TaN (P-6m2, hexagonal), Sb in solid solution, element-rich limits at μi = μi(pure element) or where a vacancy formation energy reaches zero, other compounds neglected; RPBE on r2SCAN geometries (remark: the same calculation in r2SCAN missed its lab check; this route is in doubt); equilibrium activation energy of diffusion by N vacancies, from its most stable site (Ta-rich): 8.83 eV; equilibrium activation energy of diffusion by N vacancies, from its most stable site (N-rich): 14.50 eV